First-principles data

formula, symmetry, theory, remark, E_form [eV per atom]
cubic CsPbCl3, -, DFT (PBEsol), -, -1.6
LaPdFeGe2, F222, DFT (PBE), doubtful: it includes the strain energy of another functional's geometry, -0.6